Ir on Si's site in alpha-quartz SiO2 [P3221] (net spin 1 μB at charge +2 and 0 μB at charge +1) was studied in r2SCAN (remark: one charge would lose its carrier to a band; such values missed their lab check), where its effective mode energy in charge state +2, one-dimensional +2/+1 configuration coordinate equals 20 meV, its energy released on relaxing charge state +1 from the equilibrium geometry of charge state +2 to its own equals 1.03 eV, its Huang-Rhys parameter for charge state +1, from the relaxed geometry of charge state +2 equals 30, its effective mode energy in charge state +1, one-dimensional +2/+1 configuration coordinate equals 25 meV and its emission linewidth at 0 K for electron capture by the +2 charge state equals 0.54 eV.